We ran r2SCAN on SrZnIn (P6$_{3}$/mmc, no. 194) and found that its worst-axis ρ$_{0λ}$ is 21.1 ×10⁻¹⁶ Ω m².

We ran r²SCAN+rVV10 on Pt2RhSe6 (C2/m) and found that its worst-axis ρ$_{0λ}$ is 54.3 ×10⁻¹⁶ Ω m².